First-principles data

ZnTe (zinc telluride) (No. 216), N substituting for Te next to the Te vacancy (NTe–VTe), minimum-energy configuration at every charge state by DD-r2SCAN (remark: not checked against measurements) -> relaxation volume for q = +1, EF at the VBM -22.4 Å3, V_rel (q = +1, EF = CBM) -5.5 Å3, lowest (most negative or least positive) strain derivative of the formation energy among defect orientations, (001) biaxial tension, charge state +1, Fermi level at the valence band maximum 28 meV/%, largest (most positive) strain derivative of the formation energy among defect orientations, (001) biaxial tension, charge state +1, Fermi level at the valence band maximum 83 meV/%, rate of change of the formation energy with uniaxial-stress tensile strain along [110], q = +1, Fermi energy at the valence band edge, lowest value over orientations -7 meV/%, formation energy change per unit tensile strain under [110] uniaxial stress, highest value over orientations, q = +1, EF at the valence band maximum 45 meV/%
a-Ga-Zn-O (cation ratio Ga:Zn = 5:1), O atom (bonded to 3 Ga at 1.87 to 1.95 Å) (the higher in coupling of 2 such), quenched sample no. 4, free of defects by DFT (r2SCAN) (remark: such values missed their lab check; a learned potential made the glass) -> nuclear quadrupole coupling constant C_Q of ¹⁷O 4.76 MHz, ηQ 0.62
GaSe multilayer (N = 4) with stacking sequence (AbbA)(BccB)(AbbA)(BaaB), sites labeled bottom to top, uppercase for anions and lowercase for cations by optB86b-vdW (remark: not checked against measurements) -> electrostatic potential offset of layer 2 relative to layer 1 (averaged over each layer's atoms, layers labelled from the bottom) -13.3 mV, electrostatic potential offset of layer 3 relative to layer 2 (averaged over each layer's atoms, layers labelled from the bottom) 25.5 mV, electrostatic potential offset of layer 4 relative to layer 3 (averaged over each layer's atoms, layers labelled from the bottom) -12.2 mV
monoclinic hafnium oxide, Mg substituting for Hf next to W substituting for Hf (MgHf–WHf), charge +1, spin 1/2, about C1 symmetry, nucleus: Hf with 7 O at 2.03 to 2.21 Å, 2.17 Å from the atom with the most spin by r2SCAN on HSE06 geometries (remark: this charge is never the stable one) -> integrated spin magnetization in the atom's Voronoi volume -0.013 electrons
In-Ga-Zn oxide (amorphous, 10:1:1 metal atomic ratio), O atom (bonded to 2 In and 1 Zn at 1.90 to 2.12 Å), quenched sample no. 7, free of defects by DFT (r2SCAN) (remark: such values missed their lab check; a learned potential made the glass) -> nuclear quadrupole coupling constant C_Q of ¹⁷O 4.18 MHz, ηQ 0.57
Mo(110) (clean surface), Br atom (in Br4Ti; bonded to Ti, and to 3 Mo of the surface; one of 2 alike) of reacted TiBr4 (split into Br2Ti (on Mo) and 2 × Br (on Mo)), coverage 0.89 × 10¹⁴ cm⁻² by r2SCAN ΔSCF on r2SCAN+rVV10 geometries (remark: not checked against measurements; other products may be lower) -> Br 3d5/2 binding energy shift relative to Br bonded to Ti in gas-phase TiBr4 (work function of the adsorbate-free surface added) -1.53 eV, Br 3d5/2 BE shift, initial-state part (adsorbate-free surface WF added, reference: Br bonded to Ti in gas-phase TiBr4) 0.96 eV, Br 3d5/2 BE shift due to final-state effects, referenced to Br bound to Ti in TiBr4 vapor (WF of the adsorbate-free surface added to the BE) -2.49 eV
Cu(111) (clean surface), C atom (bonded to 3 H and Si; one of 2 alike) of intact adsorbed SiH2Me2, coverage 1.14 × 10¹⁴ cm⁻² by PBEsol ΔSCF on r2SCAN+rVV10 geometries (remark: its lab check passed, but had no case like this) -> C 1s BE (vs. EF, one-point calibration to experiment) 284.04 eV
wurtzite AlN co-doped with Li (8.33% of cation sites) and V (8.33% of cation sites), fully relaxed, one Al40Li4V4N48 SQS, uniform switching through the layered hexagonal (P6_3/mmc) structure by DFT-LDA (remark: not checked against measurements; a structure has almost no gap, so the k-mesh may be too coarse) -> transition-state energy for polarization switching, relative to the initial polar state 53.6 meV per formula unit, energy of the polarization-reversed state with respect to the starting state, for a fixed dopant arrangement -7.9 meV per formula unit
rhombohedral LaAlO3 (R-3c), Pb on Al's site, with the pure elements as reservoirs by hybrid DFT (HSE06) (remark: not checked against measurements) -> formation energy ΔEf with the Fermi level at the center of the bandgap 8.92 eV, lowest-formation-energy charge state at midgap 1 e, formation energy at the VBM for charge state +1 6.18 eV, formation energy at the VBM for charge state -1 14.02 eV
Si–Ge bond oxidation reaction between SiH(OH)2-GeH3 (cluster representation of SiGe) and the aqueous H2O2/HF system, microsolvated by 3 additional waters, 1 M etchant with its components preassociated, oxidation via a stepwise route by PBE0-D3(BJ)/SMD//B3LYP-D4 (remark: this method missed its lab check) -> Gibbs free energy of the product complex relative to the separated reactants at 25 °C -452.0 kJ/mol
oxidative addition (OA) saddle point of the gas-phase reaction RhCl(CO)2 + HF → RhHClF(CO)2, via the spin-singlet route by ωB97X-D3(BJ) -> length of the breaking F–H bond 2.59 Å, MBO of the breaking F–H bond 0.00, forming Rh–F bond length 1.92 Å, Rh–F Mayer bond order (forming bond) 0.67, forming Rh–H bond length 1.58 Å, Rh–H Mayer bond order (forming bond) 0.64
an α-In2Se3-type monolayer of In2SeTe2 (Te-In-Se-In-Te from the bottom), relaxed from a polar start, fourfold metal below and sixfold above by r2SCAN+rVV10 (remark: not checked against measurements) -> geometric thickness (between the outermost planes of atomic centers) 7.00 Å, vertical position of the middle anion relative to the mean of the two metal heights (positive up) 0.452 Å, P_2D (out of plane, positive upward) -9.93 pC/m, electrostatic potential offset of the upper vacuum from the lower vacuum -1.122 V
Be (P63/mmc), in shear on (0001) along [2-1-10], other stresses relaxed by DFT (r2SCAN) -> shear-induced dilatation at 17.5% shear strain 0.7 %, shear-induced dilatation at 19.2% shear strain 0.9 %, shear-induced dilatation at 21% shear strain 1.1 %
SiH3CH3 adsorbed on Ru/Si-terminated CsCl-type RuSi(110) precovered with 8.2 CH3 per nm², simulation cell of 0.97 nm² in the surface plane by RPBE//rev-vdW-DF2 (remark: a rough estimate, and no saddle; the path's top lies elsewhere) -> molecular penetration barrier of the covering layer, gas-phase reference 1.61 eV
V-doped Si3Ge (P-4m2, 2.08% of Si sites substituted, 7.5×10²⁰ cm⁻³), ordered alloy host, neutral dopants in a periodic supercell, site with 2 Si and 2 Ge neighbors, lattice fixed at undoped r2SCAN values, C2v site, without spin-orbit coupling by DFT (r2SCAN) (remark: not checked against measurements; another form is close in energy, and other methods may prefer it) -> magnetic moment per dopant atom 1.02 μ_B, local magnetic moment of V 1.29 μ_B, magnetic moment on the atoms neighboring V -0.17 μ_B
unmodified niobium (110), ordered monolayer of the phosphonic acid C6H7O3P (R-PO(OH)2 → RPO3H* + ½ H2, R = phenyl), areal density 3.72 nm⁻², 2-molecule supercell by rev-vdW-DF2 (remark: not checked against measurements; a ring has leant over, and binds through its carbons; a proton has passed between the heads, so the equation gives their average form) -> SAM formation energy per molecule vs the unfunctionalized surface and gas-phase precursor (negative if exothermic) -3.72 eV, grafting energy per unit area from the vapour onto the ungrafted surface (negative = favourable) -13.9 eV/nm²